Computed values

Calculations on a defect pair of substitutional C on the N site and substitutional C on the N site in boron nitride (F$\bar{4}$3m) (charge +1, spin 1/2, about C2v symmetry, nucleus: B with 3 N at 1.56 to 1.57 Å and 1 C at 1.57 Å, 1.57 Å from the atom with the most spin, mean of 4 alike) with PBEsol on HSE06 geometries yield an isotropic hyperfine parameter a for ¹¹B of -4.21 MHz, an A$_{dip}$(¹¹B) (A∥ = A$_{iso}$ + 2A_dip) of 0.79 MHz, a ¹¹B quadrupolar coupling constant C$_Q$ of -1.11 MHz and a spin density integrated over the atom's Voronoi cell of 0.005 electrons.